{"compound": "GeSiO4", "space_group": "C2", "system": "+1.6% biaxial strain in the (001) plane", "method": "HSE06@PBE", "computed smallest direct gap [eV]": 6.429}